intermetallic Sc4TiRu5 (P4/mmm) by r2SCAN => ΔHf -0.62 eV/atom
MgPtAg2 (P4/mmm) by r2SCAN => ΔHf -0.35 eV/atom
dysprosium cobalt phosphide Dy2Co12P7 (P-6) by r2SCAN => ΔHf -0.74 eV/atom
intermetallic Rh2PtGa2 (P-3m1) by r2SCAN => ΔHf -0.54 eV/atom
La6BiAs2Se3 (C2/m) by r2SCAN+rVV10 => ΔHf -1.98 eV/atom
Tl2MnI2Br4 (C2/m) by r2SCAN+U+rVV10 => ΔHf -0.73 eV/atom
intermetallic Ca2RhAu (P4/mmm) by r2SCAN => ΔHf -0.56 eV/atom
InS (P-6m2) by r2SCAN+rVV10 => ΔHf -0.69 eV/atom [expt.: InS (Pnnm): formation enthalpy -0.716 eV/atom (298 K)]